DFT results

- BaAu₁₁Zn (P1̄), neutral gold monovacancy (next to 10 Au), 26-atom cell: AM05 electronic density of states near the Fermi level (within about 0.4 eV) 0.278 states/eV per atom
- HfZrTi₂Mn₂Ru₂ (P4̄m2): PBEsol magnetization M 0.06 μ_B/atom
- Ba3NiRu2Ir3Sb5As (P1): PBEsol volume per atom 23.4 Å3/atom
- ScAl₂B₃N₆ (Cm), germanium replacing aluminum (site 2 of 2), 1 in 6: PET-OMat-S+D3(BJ) (machine-learned potential) substitution energy E_sub 3.07 eV
- 4H(a)-TaSe₂, nanosheet, 2 layers: LDA electronic density of states near the Fermi level (within about 0.2 eV) 0.830 states/eV per atom
- NaPrS2 (Fddd): HSE06 magnetization M 0.50 μ_B/atom
- ordered Cs₀.₆Li₀.₄Br (Cm), selenium replacing bromine (3-fold site), 1 in 15: HSE06 substitution energy E_sub 2.62 eV
- Zr₄Cu₄AlGa₃ (P4̄3m): MACE-MPA-0 (machine-learned potential) Hill shear modulus 46.36 GPa, Young's modulus (Voigt–Reuss–Hill average) 119.7 GPa, elastic stiffness c11 163.9 GPa, elastic stiffness c12 60.96 GPa, elastic stiffness c44 43.21 GPa, max. Γ phonon freq. (computed cell) 247.8 1/cm